Simulation summary

When the second transition state for Si-N bond cleavage in the silicon nitride cluster model Si(NHSiH₃)(OH)₂-NHSiH₃ by H₃PO₄ in water (3 further explicit waters, etchant at 1 mol/L, associative path; at this point: Si-N breaks) is calculated with B3LYP-D4/C-PCM, the Si–N distance to the leaving group is 2.595 Å and the modulus of the imaginary frequency ωi is 103 cm⁻¹. When the second saddle point on the path by which water, aided by HF, cleaves the Si–N bond of the silicon nitride model compound SiF₃-NHSiH₃ in aqueous solution (3 further explicit waters, etchant at 1 mol/L, associative path; at this point: 4 H transfers) is calculated with B3LYP-D4/C-PCM, the Si–N distance to the leaving group is 1.780 Å and the modulus of the imaginary frequency ωi is 345 cm⁻¹. We ran B3LYP-D4/C-PCM on the first intermediate in the aqueous cleavage of the Si-N bond of Si(NH2)3-NHSiF3 (a cluster model of silicon nitride) by H3PO4 (3 further explicit waters, etchant at 1 mol/L, associative path; at this point: adduct) and found that its Si–N distance to the leaving group is 1.754 Å, its Si-O bond length (entering group) is 2.053 Å and its angle between the newly formed bond and the leaving-group bond is 84 degrees. When the sixth transition state in the aqueous cleavage of the Si-N bond of Si(NH2)3-N(SiH3)2 (a cluster model of silicon nitride) by water (helped by H3PO4) (3 further explicit waters, etchant at 1 mol/L, associative path; at this point: Si-N breaks) is calculated with B3LYP-D4/C-PCM, the Si–N distance to the leaving group is 2.698 Å and the modulus of the imaginary frequency ωi is 67 cm⁻¹. When the second intermediate in the aqueous cleavage of the Si-N bond of Si(NH2)(OH)2-NH2 (a cluster model of silicon nitride) by water (3 further explicit waters, in pure water, associative path; at this point: adduct) is calculated with B3LYP-D4/C-PCM, the Si–N distance to the leaving group is 1.951 Å. When the third intermediate in the aqueous cleavage of the Si-N bond of SiF3-N(SiH3)2 (a cluster model of silicon nitride) by HF (3 further explicit waters, etchant at 1 mol/L, associative path; at this point: adduct) is calculated with B3LYP-D4/C-PCM, the Si–N distance to the leaving group is 2.015 Å, the Si-O bond length (entering group) is 1.837 Å and the angle between the newly formed bond and the leaving-group bond is 86 degrees. When gaseous Si(NMe2)2(NEtMe)⁺ (singlet, cation of: bis(dimethylamido)(ethylmethylamido)silicon) is calculated with ωB97X-D3(BJ), the central atom–ligand distance d(Si–N) is 1.654 Å and the angle subtended at Si by two N atoms is 120 degrees. We ran B3LYP-D4/C-PCM on the third transition state for Si–N bond cleavage by aqueous NH₂O⁻ in the silicon nitride cluster model Si(NHSiH₃)₂F-NHSiH₃ (3 further explicit waters, etchant at 1 mol/L, associative path; at this point: Si-N breaks) and found that its Si–N distance to the leaving group is 2.667 Å and its modulus of the imaginary frequency ωi is 84 cm⁻¹. When the third transition state in the aqueous cleavage of the Si-N bond of Si(NHSiH3)2(OH)-NHSiH3 (a cluster model of silicon nitride) by water (helped by NH3) (3 further explicit waters, etchant at 1 mol/L, associative path; at this point: H transfer) is calculated with B3LYP-D4/C-PCM, the Si–N distance to the leaving group is 1.836 Å and the modulus of the imaginary frequency ωi is 1019 cm⁻¹. We ran B3LYP-D4/C-PCM on the second intermediate (INT2) in Si-N bond cleavage by NH₂O⁻(aq) in silicon nitride represented by the cluster Si(NH₂)₃-NH₂ (3 further explicit waters, etchant at 1 mol/L, associative path; at this point: adduct) and found that its Si–N distance to the leaving group is 2.043 Å, its Si-O bond length (entering group) is 1.776 Å and its angle between the newly formed bond and the leaving-group bond is 175 degrees. When the second intermediate in the aqueous cleavage of the Si-N bond of Si(NH2)3-N(CH3)SiH3 (a cluster model of SiCN) by F⁻ (3 further explicit waters, etchant at 1 mol/L, associative path; at this point: adduct) is calculated with B3LYP-D4/C-PCM, the Si–N distance to the leaving group is 2.079 Å, the Si-F bond length (entering group) is 1.732 Å and the angle between the newly formed bond and the leaving-group bond is 177 degrees. We ran B3LYP-D4/C-PCM on the first transition state in the aqueous cleavage of the Si-N bond of SiF3-NHSi(OH)3 (a cluster model of silicon nitride) by HF with H3O⁺ (3 further explicit waters, etchant at 1 mol/L, its parts already together, associative path; at this point: Si-F forms and H transfer) and found that its Si–N distance to the leaving group is 1.685 Å, its modulus of the imaginary frequency ωi is 219 cm⁻¹, its Si···F distance for the bond being formed is 2.322 Å and its angle of the bond being formed to the leaving-group bond is 80 degrees.